{"compound": "CsTh2Te6", "space_group": "Amm2", "method": "r²SCAN+rVV10", "net magnetic moment [μB/atom]": 0.0}